LDA predicts that Cd4SSeTe2 (P3m1) has a formation energy per atom of -0.4 eV per atom.

PBEsol gives FeCoB (Ima2) (ε_biax = -1.5% in the (001) plane) (remark: doubtful) a N(E) within ~0.2 eV of EF of 0.754 states/eV per atom.

Experiment gives Ga0.8Al0.2As (alloy, F-43m) a band gap of 1.76 eV (film, low temperature, -400 mV bias, photocurrent onset). PBE predicts that ordered Ga0.8Al0.2As (I-4) has a calculated Eg (direct) of 0.755 eV.

PBEsol gives AlGaB2As4 (P-42m) a frequency of the lowest Γ-point optical mode (negative values denote imaginary frequencies) of 103.5 cm^-1.

r2SCAN predicts that Sn2ZrTiO6 (Amm2) (ε_biax = -0.75% in the (001) plane) has a maximum first-shell Sn–neighbour separation r_max of 2.544 Å and a lattice strain Δd/d0 of the (001) planes of 0.791 %.

BLYP predicts that Zr2GeSiS2 (P-4m2) has a frequency of the lowest Γ-point optical mode (negative values denote imaginary frequencies) of 110.9 cm^-1.

HSE06 gives LiCaTiH6 (F-43m) (using the LiSrTiH6 cell parameters) a maximum local spin moment of 0.744 μ_B.

PBEsol predicts that Sr2TiSnO6 (P4/mbm) has an average volume per atom of 12 Å^3/atom.